Calculated properties

compound	symmetry	functional	result
Sc2SbAs	P63/mmc, hexagonal	r²SCAN	formation energy from the elements -1.35 eV atom⁻¹
La3Cu2GaO9	P-3c1, trigonal	r²SCAN+U	calculated bandgap 0.85 eV
Sr3VO5	I4/mcm, tetragonal	HSE	calculated bandgap 1.45 eV
Sr2HfS4	Pbam, orthorhombic	r²SCAN+rVV10	volume 24.6 Å³ per atom